According to r2SCAN+rVV10 on rescaled rev-vdW-DF2 geometries, inward diffusion of B at the TiN(100) surface (1.4 B atoms per nm², from the lowest-energy adsorption site to the lowest-energy subsurface site at depth ≤ 2.15 Å) (remark: not checked against measurements; magnetic, but relaxed without spin; the highest saddle may be that of a move along the surface; the saddle leads to a state with a displaced host atom) has an energy barrier for the entire pathway, neglecting zero-point vibrational energy of 2.89 eV.

At the r2SCAN+rVV10 level, the reaction Si-H* + VOCl3 → Si-VOCl2* + HCl (ligand exchange on a hydrogen-ended surface) on dimerized Si(100)-(2×1), θ(H) = 1 ML, one H on every dimer atom (in-plane supercell area 1.18 nm²) (remark: not checked against measurements; includes a rearrangement after desorption) shows an overall barrier height, largest energy difference between any state and a later, higher one, counting desorption of 1.37 eV.

According to r2SCAN+rVV10, the etch step *Al + *OH + HCl(g) → *Al-Cl + H2O(g) (HCl turning OH into H2O) on hydroxylated α-Al2O3(1-102), with 4.1 terminal OH and 4.1 bridging OH per nm² (1.22 nm² cell) (remark: not checked against measurements; a better way to the gas may need less; no saddle was found) has an overall activation barrier including desorption (largest uphill energy difference from any state to a later one) of 1.68 eV.

According to r2SCAN+rVV10 on rescaled rev-vdW-DF2 geometries, outward diffusion of F at the Al-terminated Al3Ti(110) surface (1.4 F atoms/nm², from its most stable site 2.15 to 5 Å deep to that up to 2.15 Å deep) (remark: not checked against measurements) has an energy barrier for the entire pathway, neglecting zero-point vibrational energy of 0.05 eV.

At the RPBE//r2SCAN+rVV10 level, the etch step *WF5 + *F → WF6(g) (the W is an adatom, and takes F from the terrace) on W(110) with its terrace covered by 0.9 F per nm² (1.13 nm² slab cell) (remark: not checked against measurements; a higher saddle may lie on the way; the initial surface has a lower form; the path was followed in a higher electronic state; the saddle may be that of another motion) shows a maximum energy climb along the path through desorption, from any state to a later one of 1.71 eV.

According to ωB97M-V//r2SCAN+rVV10, the ligand transfer F* + Al(CH3)3 → CH3* + AlF(CH3)2, which hands CH3 to a top Hf atom (originally bonded to 5 F and 1 O) on amorphous HfO2 with 6.7 F per nm² (1.19 nm² cell) (remark: r2SCAN+rVV10 missed its lab check on barriers; a higher saddle may lie on the way; a lower path may exist; a more strongly bound state lies off this path; one patch of a glass that a learned potential made; the surface is metastable, as it has a lower form) has a maximum energy climb along the path through desorption, from any state to a later one of 1.68 eV.

According to BEEF-vdW on rescaled rev-vdW-DF2 geometries, indiffusion of atomic oxygen at the aluminum/ruthenium-terminated RuAl(110) surface (most weakly bound atom of a 5.3 atoms/nm² O adlayer (4 per cell), the rest remaining adsorbed, from its most stable subsurface site within 2.15 Å of the surface to its most stable site at a depth of 2.15–4.3 Å) (remark: not checked against measurements) has an energy barrier for the entire pathway, neglecting zero-point vibrational energy of 1.76 eV.

At the RPBE//r2SCAN+rVV10 level, the reaction OH* + aniline → NHPh* + H2O (surface group's replacement) on hydroxylated bixbyite In₂O₃(111) surface with a bridging OH density of 3.4 nm⁻² (in-plane supercell area 1.78 nm²) (remark: not checked against measurements; a higher saddle may lie on the way; the path ends above the lowest product, and the step's own rise may be far lower; the product isn't quite the equation's) shows an overall barrier height, largest energy difference between any state and a later, higher one, counting desorption of 0.84 eV.

At the HSE06-D3(BJ)//r2SCAN+rVV10 level, the reaction Ge-H* + Ti(OiPr)4 → Ge-Ti(OiPr)3* + iPrOH (ligand exchange on a hydrogen-ended surface) on dimerized Ge(100)-(2×1), θ(H) = 1 ML, one H on every dimer atom (in-plane supercell area 1.28 nm²) (remark: not checked against measurements; the saddle may be that of another motion) shows an overall barrier height, largest energy difference between any state and a later, higher one, counting desorption of 0.81 eV.

According to rev-vdW-DF2, H diffusion toward the bulk at the Mo/Si-terminated (110) face of MoSi₂ in its tetragonal form (most weakly bound atom of a 9.3 atoms/nm² H adlayer (5 per cell), the rest remaining adsorbed, from its most stable subsurface site within 2.15 Å of the surface to its most stable site at a depth of 2.15–4.3 Å) (remark: not checked against measurements) has an energy barrier for the entire pathway, neglecting zero-point vibrational energy of 0.60 eV, a ΔZPE‡ of 0 eV and a frequency factor at 300 °C of 8.8e+12 s⁻¹.

At the ωB97M-V//r2SCAN+rVV10 level, the reaction O-H* + In(acac)3 → O-In(acac)2* + Hacac (first ligand exchange) on hydroxylated wurtzite ZnO(0001), OH_br density = 5.6 nm⁻² (br = bridging) (in-plane supercell area 1.08 nm²) (remark: r2SCAN+rVV10 missed its lab check on barriers; a higher saddle may lie on the way; the polar slab has an unscreened field) shows an overall barrier height, largest energy difference between any state and a later, higher one, counting desorption of 2.22 eV.

According to ωB97M-V//r2SCAN+rVV10, the reaction O-Ni(iPr-amd)* + N2H4 → O-Ni(NHNH2)* + HiPr-amd (co-reactant's ligand exchange; following O-H* + Ni(iPr-amd)2 → O-Ni(iPr-amd)* + HiPr-amd; the grafted Ni is bonded to one O and one OH of the surface; iPr-amd = N,N'-diisopropylacetamidinato) on α-cristobalite SiO₂(101) with single silanols (one OH per surface Si) at 4.9 per nm² (in-plane supercell area 1.63 nm²) (remark: r2SCAN+rVV10 missed its lab check on barriers; a higher saddle may lie on the way; a spin crossing wasn't calculated; the path ends above the lowest product, and the step's own rise may be far lower; the reference surface isn't in its lowest form; the reference surface relaxed to a lower form; the surface rearranged as it relaxed) has an overall barrier height, largest energy difference between any state and a later, higher one, counting desorption of 2.79 eV.

According to rev-vdW-DF2//r2SCAN+rVV10, the ligand transfer F* + SiCl4 → Cl* + SiFCl3, which hands Cl to a top Mg atom (originally bonded to 5 F) on MgF2(110) (1.58 nm² cell) (remark: r2SCAN+rVV10 missed its lab check on barriers; a more strongly bound state lies off this path) has a maximum energy climb along the path through desorption, from any state to a later one of 0.68 eV.

At the HSE06-D3(BJ)//r2SCAN+rVV10 level, the etch step *La + *OH + HCl(g) → *La-Cl + H2O(g) (HCl turning OH into H2O) on hydroxylated hexagonal La2O3(0001), with 10.0 OH per nm² (A_cell = 1.20 nm²) (remark: not checked against measurements; a higher saddle may lie on the way; includes a rearrangement after desorption; no saddle was found; the surface has many forms, and lower ones may exist; the surface is metastable, as it has a lower form) shows an overall activation barrier including desorption (largest uphill energy difference from any state to a later one) of 0.28 eV.

At the r2SCAN+rVV10 on rescaled rev-vdW-DF2 geometries level, outward H diffusion at the (111) surface of ferromagnetic Ni (adsorbed hydrogen at 10.5 atoms per nm² (5 per cell), only the most loosely bound atom below the surface, moving from its most favorable site between 2.15 and 4.3 Å deep to the most favorable one at most 2.15 Å deep) (remark: not checked against measurements) shows an energy barrier for the entire pathway, neglecting zero-point vibrational energy of 0.46 eV.

According to r2SCAN+rVV10, the etch step *TiCl2 + *Cl → TiCl3(g) (the Ti is an adatom, and takes Cl from the terrace) on Ti(0001) with its terrace covered by 3.4 Cl per nm² (1.19 nm² slab cell) (remark: not checked against measurements; r2SCAN+rVV10's magnetism here may be an artefact; the open-shell product is less sure) has a maximum energy climb along the path through desorption, from any state to a later one of 5.03 eV.

At the BEEF-vdW on rescaled rev-vdW-DF2 geometries level, inward migration of atomic boron at the (100) surface of molybdenum (1.3 B atoms per nm², from the lowest-energy adsorption site to the lowest-energy subsurface site at depth ≤ 2.15 Å) (remark: not checked against measurements; the saddle leads to a state with a displaced host atom) shows an energy barrier for the entire pathway, neglecting zero-point vibrational energy of 2.12 eV.

According to RPBE on rescaled rev-vdW-DF2 geometries, outward nitrogen transport at the (100)-oriented rhodium surface (adsorbed nitrogen at 5.2 atoms per nm² (3 per cell), only the most loosely bound atom below the surface, moving from its most favorable site between 2.15 and 4.3 Å deep to the most favorable one at most 2.15 Å deep) (remark: not checked against measurements) has an energy barrier for the entire pathway, neglecting zero-point vibrational energy of 1.05 eV.

At the ωB97M-V//r2SCAN+rVV10 level, the etch step *Ga + *SbH2 + HF(g) → *Ga-F + SbH3(g) (HF turning SbH2 into SbH3; once the site has reacted with 2 HF) on bare GaSb(110) (1.58 nm² cell) (remark: not checked against measurements; a better way to the gas may need less; a higher saddle may lie on the way; the reference surface relaxed to a lower form) shows a maximum energy climb along the path through desorption, from any state to a later one of 1.60 eV.

According to RPBE//r2SCAN+rVV10, the etch step *Ge + *OH + HBr(g) → *Ge-Br + H2O(g) (HBr turning OH into H2O; once the site has reacted with 1 HBr) on bare GeO₂ rutile (110) (A_cell = 1.07 nm²) (remark: not checked against measurements; a better way to the gas may need less; sensitive to the slab's thickness) has an overall activation barrier including desorption (largest uphill energy difference from any state to a later one) of 1.20 eV.

At the r2SCAN+rVV10 on rescaled rev-vdW-DF2 geometries level, outward diffusion of H at the Ru(10-11) surface (the most weakly bound atom of an adsorbed layer of 15.1 H atoms/nm² (10 per cell), with the others left on the surface, from its most stable site up to 2.15 Å deep to that on the surface) (remark: not checked against measurements; the saddle leads to a state with another adatom moved) shows an energy barrier for the entire pathway, neglecting zero-point vibrational energy of 0.46 eV.

At the ωB97M-V//r2SCAN+rVV10 level, the reaction N-H* + ZrCl4 → N-ZrCl3* + HCl (first ligand exchange) on β-Si₃N₄(0001), surface coverage 6.0 NH₂ nm⁻² and 6.0 NH nm⁻² (in-plane supercell area 1.50 nm²) (remark: r2SCAN+rVV10 missed its lab check on barriers; a higher saddle may lie on the way; other bonds change too; the path ends above the lowest product, and the step's own rise may be far lower) shows an overall barrier height, largest energy difference between any state and a later, higher one, counting desorption of 1.16 eV.

According to HSE06-D3(BJ)//r2SCAN+rVV10, the reaction O-H* + Y(MeCp)3 → O-Y(MeCp)2* + MeCpH (first ligand exchange) on hydroxylated bixbyite Y₂O₃(111) surface with a bridging OH density of 3.1 nm⁻² (in-plane supercell area 1.94 nm²) (remark: r2SCAN+rVV10 missed its lab check on barriers; a higher saddle may lie on the way; the path ends above the lowest product, and the step's own rise may be far lower) has an overall barrier height, largest energy difference between any state and a later, higher one, counting desorption of 1.55 eV.